Q: What does r2SCAN+rVV10 give for the (102) AgZn2InTe4 surface in #121?
A: The surface energy per unit area is 0.4 J/m^2.

Q: What does r²SCAN give for the (112) CuAu2SbO4 surface in #1?
A: The surface energy per unit area is 0.3 J/m^2.

Q: What does r2SCAN+rVV10 give for the (114) surface of chalcopyrite CdGeAs2 in I-42d (remark: may be polar)?
A: The surface energy per unit area is 0.8 J/m^2.

Q: What does r²SCAN give for the (213) Ca5Ge3 surface in #140?
A: The surface energy per unit area is 0.8 J/m^2.

Task: estimate the r²SCAN result for the (010) surface of KAsO3 in P-1.
Answer: surface energy per unit area 0.2 J/m^2

Q: What does r2SCAN+U give for the (11-1) Y16Mo15O48Se surface in #2?
A: The surface energy per unit area is 1.5 J/m^2.

Q: What does r²SCAN give for the (0001) Mn2Pd4InSb surface in #166?
A: The surface energy per unit area is 1.1 J/m^2.

Task: estimate the r²SCAN result for the (100) KLi2BN2 surface in #139.
Answer: surface energy per unit area 0.7 J/m^2

Q: What does r²SCAN give for the (11-1) surface of In2O2(TeO3) in #14?
A: The surface energy per unit area is 0.7 J/m^2.

Task: estimate the r²SCAN result for the (111) ReOs surface in #51.
Answer: surface energy per unit area 3.7 J/m^2

Q: What does r2SCAN+U give for the (0001) surface of SrBi3Fe3TiO12 in R3?
A: The surface energy per unit area is 1.0 J/m^2.

Q: What does r2SCAN+rVV10 give for the (001) K3Bi2I6Br3 surface in #14?
A: The surface energy per unit area is 0.1 J/m^2.